Computed values

| formula | space group | functional | elastic Debye temperature [K] |
|---|---|---|---|
| ordered Mg0.2Zn0.8O | Immm, #71 | DFT-PBEsol | 546.1 |
| ordered RbNaCuSb0.5P0.5 | Pm, #6 | DFT-PBEsol | 180.2 |
| Al5AsTe2Se2 | Immm, #71 | PET-OMAD-S (machine-learned potential) | 278.4 |
| NaLiMgTe2 | Cm, #8 | DFT-HSE06 | 202.5 |
| BeHgS2 | Pmn21 | PET-OMat-S (machine-learned potential) | 286.7 |
| ordered In0.25Ga0.75As0.25Sb0.75 | R3m, #160 | DFT-PBEsol | 239.4 |
| NaLiPdZnO4 | P2/m | MACE-MPA-0 (machine-learned potential) | 411.8 |
| Sc6As2S | C2/m | DFT-PBEsol | 430.2 |
| ordered Mg0.5Cd0.5S0.75Se0.25 | Cm, #8 | DFT-PBEsol | 240.2 |
| Ca4IrCu | C2/c | DFT-PBEsol | 202.8 |
| LaNi2SbC | Cmcm | MACE-MPA-0 (machine-learned potential) | 312.6 |
| InCu3Au4Sn4 | C2/m, #12 | DFT-PBEsol | 180.6 |